cubic Mg3Cd5C4 in P-43m by HSE06 (remark: doubtful: the cell and its end members may not have kept one structure) → mixing enthalpy with respect to Fm-3m Mg2C and Fm-3m Cd2C -20.10 meV atom⁻¹